DFT results

| Compound | Space group | Theory | Density [g/cm3] | Average nearest-neighbor distance ⟨d_NN⟩ [angstrom] | Unit-cell edge length a [angstrom] | Lattice constant b [angstrom] | c-axis lattice parameter [angstrom] | β (conventional cell) [°] |
|---|---|---|---|---|---|---|---|---|
| ZnCd2S3 | #5 | DFT-PBEsol | 4.712 | 2.404 | 12.59 | 5.669 | 8.020 | 107.9 |